At the DFT (PBE) level, WMoRu6 (P-6m2) (+1% uniaxial strain along [0001]) shows an average lateral strain of -0.241 %.
At the DFT (PBEsol) level, PbSe2Zn (R3m) shows an effective mass of electrons of 0.43 mₑ.